Task: estimate the r2SCAN result for Al4Ni5W (space group P4/mmm) (-1.5% biaxial strain in the (001) plane) (remark: doubtful).
Answer: energy relative to the unstrained cell 3.843 meV/atom